DFT results

Σ3 (110) twist grain boundary in bcc Mo, tension along z (GB normal) at 0 K, εxx = εyy = 0, 39-site bicrystal, min. width 2.7 Å, inter-GB distance 15 Å, ENCUT = 450 eV, εzz referred to the pure bicrystal length, σzz > 0 for tension / GGA-PBEsol / σn at ε = 18% 41.5 GPa / σn at ε = 18.75% 42.1 GPa
interstitial B at the Σ5 (210)[001] symmetric tilt grain boundary in CsCl-type NiAl, GB doped with 1 B per 0.37 nm², tension along z (GB normal) at 0 K, εxx = εyy = 0, 88-site bicrystal, min. width 5.7 Å, inter-GB distance 14 Å, εzz referred to the undoped bicrystal length, σzz > 0 for tension / r2SCAN meta-GGA / σn at ε = 13.5% 14.5 GPa